Computed values

Task: estimate the r2SCAN meta-GGA result for Sr2Zn4InGe3 in P-4m2.
Answer: 400–700 nm absorption cross section per volume of a sphere in water in the small-particle limit 11 μm²/μm³ and 700–1350 nm absorption cross section per volume of a sphere in water in the small-particle limit 6.9 μm²/μm³

Task: estimate the r2SCAN meta-GGA result for MoWV₄ in No. 216.
Answer: nearest-neighbour V–V distance 2.46 Å, shortest V–Mo bond length 2.89 Å and shortest V–W bond length 2.89 Å